Crystal & Case & Functional & Remark & Energy required to remove the H atom to a free neutral atom at fixed defect charge +3 [eV] & Energy required to remove the H atom to a free neutral atom at fixed defect charge +2 [eV] & Energy required to remove the H atom to a free neutral atom at fixed defect charge +1 [eV] & Energy required to remove the H atom to a free neutral atom at fixed defect charge 0 [eV] \\
\hline
C_O+H near the a-SiO$_2$/a-InGaZnO$_4$ interface (model 2) & z = 3.4 Å into amorphous InGaZnO$_4$, with z = 0 at interface 2 & HSE & one site in one model; includes a wider rearrangement of the stack; not checked against measurements & 2.71 & 2.26 & 3.41 & 3.29 \\